| Formula | Space group | Theory | a [Å] | Unit cell dimension c [Å] | Mass per unit volume [g/cm3] | Average nearest-neighbour interatomic distance [Å] |
|---|---|---|---|---|---|---|
| trigonal S6 Sn1 Ti1 Zr1 | P3m1, no. 156 | r²SCAN+rVV10 | 3.592 | 17.51 | 3.820 | 2.522 |